Formula; Space group; System; Theory; Remark; Formation energy with Fermi level in mid gap [eV]; Most stable charge with Fermi level in mid gap [e]
hafnium zirconium oxide (HfZrO4); P-1; silver-for-hafnium substitution, chemically ordered alloy, elemental reservoirs (Δμi = 0 for all species); r2SCAN with HSE06 band edges; not checked against measurements; 11.38; -2